DFT results

compound & system & theory & remark & ground-state Bader charge of Hf [e] & Bader charge on core-ionised Hf, counting the hole's positive charge [e] \\
\hline
amorphous HfO2 with 6.7 OH per nm² & surface Hf atom (bonded to 6 O, and to Cl of the adsorbate; 3.1 Å below the adsorbate-free surface's top heavy atom) beside intact adsorbed InCl3, coverage 0.84 per nm² & r2SCAN on r2SCAN+rVV10 geometries & one small patch, and a learned potential made the glass & 2.66 & 2.79 \\